Simulation summary

OH-terminated α-cristobalite SiO₂(101) with 4.9 single Si-OH groups per nm², band of the twist of CH2 bonded to C and O (the higher in wavenumber of 2 such; one mode per cell) at the reacting site after the step O-HfCl3* + glycol → O-HfCl2(OCH2CH2OH)* + HCl (earlier: HfCl4 binds at O-H and loses Cl as HCl), cell area 1.6 nm² | rev-vdW-DF2 (remark: such values missed their lab check in r2SCAN+rVV10; the product may have lower forms) | wave number (harmonic) 1254 1/cm